With rev-vdW-DF2, we obtain for orthorhombic HfN$_3$TiZr [Imm2, orthorhombic] (under biaxial strain of +1.5% in the (001) plane) a mean atomic volume of 11.4 Å³/atom.

With r2SCAN, we obtain for TiNi2In [Fm-3m] a mean atomic volume of 14.0 Å³/atom.

With LDA, we obtain for trigonal ordered Ga$_{0.5}$Al$_{0.5}$Sb [P3m1, trigonal] (+1% axial strain in the [1-100] direction) a mean atomic volume of 28.4 Å³/atom.

Calculations on ZrSi2O6 [C222] with PBEsol yield a mean atomic volume of 17.2 Å³/atom.

Calculations on PbSi3C2Ge2 [P3m1] with PBEsol yield a mean atomic volume of 16.1 Å³/atom.

Calculations on cubic Ga$_3$Y [Pm-3m, cubic] with LDA yield a mean atomic volume of 18.0 Å³/atom.

Calculations on C15b GdMgNi$_4$ with LAK yield a mean atomic volume of 14.8 Å³/atom.

With r2SCAN, we obtain for orthorhombic SbScSeTe$_2$ [Imm2, orthorhombic] a mean atomic volume of 29.0 Å³/atom.

With PBEsol, we obtain for cubic Pt$_4$YZr [F-43m, cubic] (at p = 15 GPa) a mean atomic volume of 16.6 Å³/atom.

Calculations on rhombohedral AlInO$_3$ [R3c, rhombohedral] (at p = 10 GPa) with MACE-MPA-0 (machine-learned potential) yield a mean atomic volume of 10.0 Å³/atom.

With GFN1-xTB (tight binding), we obtain for trigonal Ge$_2$Si$_3$Sn [P3m1, trigonal] (+2.25% axial strain in the [1-100] direction) a mean atomic volume of 24.5 Å³/atom.

Calculations on rhombohedral Al$_2$GaInO$_6$ [R3, rhombohedral] with PBEsol yield a mean atomic volume of 9.8 Å³/atom.